First-principles data

Pb2HfTiO6 (R3m)
functional: DFT (PBEsol)
reciprocal of the direction-averaged inverse hole effective mass: 0.621 m₀

ordered SnS$_{0.6}$Se$_{1.4}$ (Cm), +2.4% biaxial strain in (010), no Poisson relaxation
functional: PBE+D3(BJ)
remark: doubtful
reciprocal of the direction-averaged inverse hole effective mass: 1.038 m₀

ordered Cd$_{0.2}$Hg$_{0.2}$Zn$_{0.6}$S (R3m)
functional: WC
reciprocal of the direction-averaged inverse hole effective mass: 0.355 m₀

HgBe$_{3}$S$_{2}$Se$_{2}$ (Pmm2), biaxially strained by +2% in the (010) plane
functional: DFT (LDA)
reciprocal of the direction-averaged inverse hole effective mass: 0.616 m₀
energy relative to the unstrained structure: 6.890 meV per atom
average in-plane stress (tensile positive): 3.292 GPa

MnSnTi2O6 (R3)
functional: DFT (PBEsol)
remark: doubtful
reciprocal of the direction-averaged inverse hole effective mass: 2.090 m₀

defect chalcopyrite zinc gallium sulfide
functional: DFT (PBEsol)
reciprocal of the direction-averaged inverse hole effective mass: 0.427 m₀

Sr$_{2}$HfSnN$_{4}$ (C2/m)
functional: revPBE
reciprocal of the direction-averaged inverse hole effective mass: 0.404 m₀

RbPbI$_{2}$Br (Pmmm)
functional: DFT (PBEsol)
reciprocal of the direction-averaged inverse hole effective mass: 0.384 m₀

PbSnTi2O6 (P4/mmm)
functional: revTPSS
reciprocal of the direction-averaged inverse hole effective mass: 0.375 m₀

alpha-germanium(II) telluride, biaxially strained by +1.6% in the (11$\bar{2}$0) plane
functional: DFT (PBEsol)
remark: doubtful: the gap is so narrow that the bands may be inverted
reciprocal of the direction-averaged inverse hole effective mass: 0.137 m₀
lab value: GeTe (R3m): hole mass 0.3 m_e (2e+20 carriers per cm³, density-of-states)

HfPtS$_{2}$Se$_{2}$, freestanding sheet, biaxially strained in plane by +1.6%
functional: SCAN
reciprocal of the direction-averaged inverse hole effective mass: 0.375 m₀
energy relative to the unstrained structure: 4.650 meV per atom
average in-plane stress σ$_{2D}$ (+ tensile, − compressive): 1.287 N/m

ordered In$_{0.5}$Ga$_{1.5}$O$_{3}$ (Cm), +3.6% biaxial strain in (100), no Poisson relaxation
functional: DFT (PBE)
reciprocal of the direction-averaged inverse hole effective mass: 5.046 m₀
average in-plane stress (tensile positive): 9.295 GPa